Simulation summary

When an O atom (bonded to 1 Si at 1.60 Å and 1 In at 2.01 Å with an angle of 136°; 1.5 Å from the defect's centre; 1.1 Å into the amorphous SiO2 from the interface) at interstitial H (charge +1; at the interface) in a stack of non-crystalline SiO2 layer over a non-crystalline InGaZnO4 underlayer is calculated with HSE06 hybrid DFT (remark: one small model of the interface; includes a wider rearrangement of the stack), the ground-state intrinsic atomic orbital (IAO) charge on the oxygen atom is -0.90 e.
When an O atom (bonded to 4 Al at 1.79 to 2.09 Å; 4.9 Å into the amorphous Al2O3 from the interface at the Ga face (0001) of GaN) in a stack of Al2O3-on-GaN heterostructure with (0001) substrate orientation is calculated with HSE06 hybrid DFT (remark: one small model of the interface; the glass has partly ordered), the ground-state intrinsic atomic orbital (IAO) charge on the oxygen atom is -0.88 e.